{"compound": "C18H14MnN8O4", "space_group": "P-1", "method": "r2SCAN+rVV10", "CBM effective mass [m_e]": 4.10}